{"formula": "Pt3ZnS5O", "sg": "Amm2", "xc": "DFT (r2SCAN)", "remark": "doubtful: it includes the strain energy of another functional's geometry", "alloy formation enthalpy from the Cmmm parent compounds Pt3ZnO6 and Pt3ZnS6 [meV per atom]": 29.72}